Computed values

cubic Cu2ZrSi (space group Fm-3m), (311) surface plane by DFT-PBE (remark: perhaps lowered by a distortion) -> specific surface energy 0.82 J m⁻²
orthorhombic LaPd2Al (space group Pnma), (101) surface plane by RPBE -> E_ads(N) from RPBE -0.80 eV
trigonal ScZrCH (space group P3m1), face: (0 0 1) by BEEF-vdW, with faces that a learned potential relaxed and DFT didn't -> E_f (5 nm NP, from slabs relaxed by MLIP, not DFT) -0.403 eV atom⁻¹
GaSe, doped with 10^16.5 cm⁻³ Be, grown at 900 °C with anion share 0 by VASP (PBEsol with hybrid band edges) (remark: an upper limit) -> log₁₀(p/cm⁻³) 0.0000
AcInSi (space group P-6m2), (21-31) surface by DFT (r2SCAN) -> specific surface energy 0.74 J m⁻²
trigonal LaYRu4 (space group P-3m1), (0001) surface plane, another cut of the same face by DFT-PBE -> specific surface energy 1.26 J m⁻²
cubic Ca4Rh3H12 (space group Im-3m), (100) surface plane by r2SCAN+rVV10 -> E_vac − E_F 1.85 eV
rhombohedral Ag2ZrBr6 (space group R-3) by r2SCAN+rVV10 -> calculated difference between the minimum direct gap and the fundamental band gap of the freestanding monolayer 0.12 eV, monolayer ionization potential 6.62 eV, vacuum level offset ΔE_vac between the two sides of an isolated layer 0.00 eV, calculated bandgap difference ΔE_g (isolated layer minus bulk crystal) -0.03 eV, net sheet magnetisation of a free-standing layer 0 μB per nm²
monoclinic BiHgZnO3 (space group P2/m) by hybrid DFT (HSE06) -> calculated smallest valence-to-conduction band separation at the same k-point 2.11 eV
Lu2AcCu3Si3 (space group P-6m2) by DFT (r2SCAN) -> ρ 8.22 g/cm^3, energy above the convex hull of competing phases -2 meV/atom, cohesive energy 4.86 eV atom⁻¹, electronic DOS g(E_F) 0.29 per eV per atom
rhombohedral ordered Mg0.8Hg0.2Cl2 (space group R-3m) by r2SCAN+rVV10 -> calculated smallest valence-to-conduction band separation at the same k-point 3.13 eV
monoclinic Cu2Ta3PS4 (space group Pm) by DFT (LDA) -> ρ 8.89 g/cm^3, electronic DOS g(E_F) 0.16 per eV per atom